## Fm-3m Pt(100) on I41/a SrZnF4(001)
r2SCAN+rVV10 with HSE06 band edges results
remark: this method failed a lab check: a barrier's change between two metals on one substrate
electron barrier: 2.66 eV
hole barrier: 5.00 eV

## TiIr₃(100) deposited on MoO₃(100)
r2SCAN+rVV10 with HSE06 band edges results
remark: this method failed a lab check: a barrier's change between two metals on one substrate
electron barrier: 0.27 eV
hole barrier: 2.93 eV